MACE-MPA-0 (machine-learned potential) run on Mg4In2N [I41/amd] (remark: without LO-TO splitting) finished: highest zone-center phonon = 400 cm-1
SOGGA run on BaCaGe [#62], (100) face, slab thickness = 4.2 Å finished: ionization potential = 2.31 eV
MACE-MPA-0 (machine-learned potential) run on CaMg2Pd9 [#123], Au on the Pd site (Au_{Pd}) (site 3 of 4), 1 out of 18 finished: substitution energy = -0.38 eV
PBEsol run on SrAs2Se4 [#1] finished: hole mass (harmonic mean over directions) = 0.760 m_e, shear modulus (Hill average) = 6.71 GPa, Young's modulus (Hill average) = 18.02 GPa, highest zone-centre vibration of the computed cell = 271.6 cm⁻¹, Poisson's ratio (Hill average) = 0.343, longitudinal speed of sound in a polycrystal = 2.442 km/s
LDA run on α-diarsenic tritelluride, Y on the Te site (Y_{Te}) (site 3 of 3), 1 out of 18 (remark: doubtful: it includes the strain energy of another functional's geometry) finished: substitution energy = -1.60 eV
optPBE-vdW run on Sr3Zn3SiGe2 [#155] finished: volume = 25.1 Å³/atom
SevenNet-0 (machine-learned potential) run on Ca2Bi2O7 [#74] finished: volume = 14.8 Å³/atom
PBEsol run on PtAu2Zn [#119], neutral antisite Pt on the Au sublattice (Pt_{Au}) (site 2 of 2), 32-site supercell finished: density of states within about 0.4 eV of the Fermi level = 0.293 states/eV per atom
HSE06 run on WNiSi [Pnma], (001) surface, 6.9 Å film (remark: doubtful: it includes the strain energy of another functional's geometry) finished: surface energy = 2.88 J/m2
PET-MAD-S 1.6 (machine-learned potential) run on La4PtAu3Ge8 [Cm] finished: transverse speed of sound in a polycrystal = 1.655 km/s, elastic Debye temperature = 198.2 K
r2SCAN+D3(BJ) run on Sr2MgPt2Sn3 [#8] finished: density of states within about 0.4 eV of the Fermi level = 0.353 states/eV per atom
HSE06 run on Ga7P2As3Sb2 [#1], neutral vacancy on the As sublattice (V_{As}) (site 3 of 3), 28-site supercell finished: computed gap between filled and empty levels = 0.000 eV
PBEsol+SOC run on SiWO5 [#15], Fe on the Si site (Fe_{Si}), 1 out of 4 finished: net spin moment of the cell = 3.992 μB, largest spin moment on one atom = 2.931 μB, largest orbital moment on one atom, in size = 0.015 μB
HSE06 run on ordered Sc0.2In0.4Ga0.4N [#8], Al on the In site (Al_{In}) (site 2 of 2), 1 out of 6 finished: computed widest gap near the Fermi level = 2.456 eV, computed gap between filled and empty levels = 2.456 eV
rVV10 run on TlCrO2Cl2 [#25], two-dimensional structure, 1L finished: computed band gap = 0.17 eV
HSE06 run on NiCuAl2 [#225], (110) face, slab thickness = 10.3 Å (remark: doubtful: it includes the strain energy of another functional's geometry) finished: surface energy = 1.42 J/m2
r2SCAN run on MnCo3Ga2 [#65] (remark: doubtful) finished: volume = 11.7 Å³/atom
r2SCAN run on HfMo2Ga2, slab cut parallel to the (100) plane, film thickness ~10 Å, plane indexed on the ordered lattice, In replacing the outermost Ga atoms finished: density of states within about 0.2 eV of the Fermi level = 0.719 states/eV per atom
BEEF-vdW run on ordered Cs0.5K0.5HfTe2 [#6] finished: volume = 33.8 Å³/atom
PBEsol run on HfNbMn2 [Fm-3m] finished: volume = 14.5 Å³/atom
r2SCAN run on Ba4IrO6 [R-3c], Cs substituting for Ba (8-fold site), 1 in 16 (remark: doubtful: the cells may differ in a second way, such as a distortion that only some of them made, so their differences needn't come from the stated change) finished: substitution energy = 2.91 eV
r2SCAN run on RhZn2Ga [#194], neutral antisite Zn on the Ga sublattice (Zn_{Ga}), 32-atom supercell, referenced to the pure elements finished: formation energy = 0.41 eV
PBEsol run on Y6AlTe2 [#189] (remark: without LO-TO splitting) finished: highest zone-center phonon = 309 cm-1
HSE06 run on Sr4MgLa [#38] finished: density of states within about 0.4 eV of the Fermi level = 1.166 states/eV per atom